Computed values

[HSE06] Al2B5N5As2 in #160, P_N (site 4 of 5), 20% P substitution: density of states within about 0.4 eV of the Fermi energy = 0.076 states/eV per atom
[HSE06] alpha-MoB2 in #191, Pd_Mo, 4.17% Pd substitution: density of states within about 0.4 eV of the Fermi energy = 0.307 states/eV per atom